DFT results

r2SCAN+rVV10 run on cluster of 5 nickel atoms on the tungsten (110) surface with half a monolayer of oxygen ordered (2×1) in threefold hollow sites, most stable horizontal arrangement (remark: the flat form isn't level) finished: minimum Ni-Ni interatomic distance in the cluster = 2.32 Å, min. distance to a surface oxygen atom = 1.91 Å, net atomic charge summed over the cluster, Bader method = 0.03 e, net Hirshfeld spin moment of the cluster = 2.7 Bohr magnetons, adhesion energy from a single-point free-cluster reference at the supported geometry (positive if bound) = 10.52 eV